Calculated properties

According to EAM (force field), the (100) surface of Pt8Ni (I4/mmm) (16.5 Å film) has a γ_surf of 2.5 J/m².
At the r²SCAN level, hexagonal InZnMg(11-20) surface (P-6m2, hexagonal) (9.3 Å thick film) shows a γ_surf of 0.7 J/m².
According to r²SCAN, tetragonal Nb4BSi(101) surface (P4/mcc, tetragonal) (3.8 Å thick film) has a γ_surf of 2.6 J/m².
According to GGA-PBEsol, the (10-10) surface of Ti3W3Al2 (R32) (10.2 Å film) has a γ_surf of 2.4 J/m².
According to AM05, Heusler InCu2Mn(110) surface (6.5 Å thick film) has a γ_surf of 1.6 J/m².
At the SevenNet-0 (machine-learned potential) level, orthorhombic Al3In2P2As3(100) surface (Imm2, orthorhombic) (6.1 Å thick film) shows a γ_surf of 0.6 J/m².
At the r2SCAN+rVV10 level, orthorhombic MnCrV3(001) surface (Cmcm, orthorhombic) (4.0 Å thick film) shows a γ_surf of 3.5 J/m².
According to PET-OMat-S (machine-learned potential), rhombohedral BiKTe2(10-10) surface (R-3m, rhombohedral) (3.9 Å thick film) has a γ_surf of 0.3 J/m².
According to GGA-PBEsol, cubic InIrZrMg(110) surface (F-43m, cubic) (4.6 Å thick film) has a γ_surf of 1.5 J/m².
According to GGA-PBEsol, monoclinic Co3CsO6(100) surface (C2/m, monoclinic) (9.4 Å thick film) has a γ_surf of 0.9 J/m².
According to MACE-MPA-0 (machine-learned potential), orthorhombic AlIn4PSb4(100) surface (Imm2, orthorhombic) (8.9 Å thick film) has a γ_surf of 0.4 J/m².
At the PET-OMat-S (machine-learned potential) level, tetragonal Zr2N(001) surface (I41/amd, tetragonal) (7.1 Å thick film) shows a γ_surf of 1.6 J/m².
At the HSE level, tetragonal AlNi8(001) surface (I4/mmm, tetragonal) (7.0 Å thick film) (remark: doubtful: it includes the strain energy of another functional's geometry) shows a γ_surf of 1.8 J/m².
At the r²SCAN level, rhombohedral BiAgSr(11-20) surface (R-3m, rhombohedral) (10.0 Å thick film) (remark: doubtful: it includes the strain energy of another functional's geometry) shows a γ_surf of 0.6 J/m².
According to HSE, cubic PtSrGe(001) surface (P213, cubic) (13.2 Å thick film) (remark: doubtful: it includes the strain energy of another functional's geometry) has a γ_surf of 1.1 J/m².
According to r²SCAN, the (100) surface of TiCuGeSi (P4/nmm) (10.8 Å film) has a γ_surf of 2.0 J/m².
At the r²SCAN level, cubic BiZnCu(110) surface (F-43m, cubic) (6.6 Å thick film) shows a γ_surf of 0.5 J/m².
At the r2SCAN+D3(BJ)+SOC level, perovskite HfSrS3(100) surface (Pnma, orthorhombic) (14.1 Å thick film) shows a γ_surf of 0.8 J/m².
According to SevenNet-l3i5 (machine-learned potential), tetragonal Al2AgZr2(100) surface (P4/mbm, tetragonal) (9.9 Å thick film) has a γ_surf of 1.4 J/m².
According to EAM (force field), tetragonal PdCoTiZr(110) surface (P4mm, tetragonal) (4.2 Å thick film) has a γ_surf of 1.7 J/m².
According to HISS, hexagonal Cu3Ni2Pt(11-20) surface (P-6m2, hexagonal) (3.9 Å thick film) (remark: doubtful: it includes the strain energy of another functional's geometry) has a γ_surf of 1.1 J/m².
At the MACE-MPA-0 (machine-learned potential) level, tetragonal Cu2USi2(100) surface (I4/mmm, tetragonal) (3.9 Å thick film) shows a γ_surf of 1.6 J/m².
According to HSE, the (10-10) surface of Hf3Ti3GeSi2 (P-62m) (6.0 Å film) (remark: doubtful: it includes the strain energy of another functional's geometry) has a γ_surf of 2.7 J/m².
At the SevenNet-l3i5 (machine-learned potential) level, Heusler SnPd2Er(110) surface (9.4 Å thick film) shows a γ_surf of 0.7 J/m².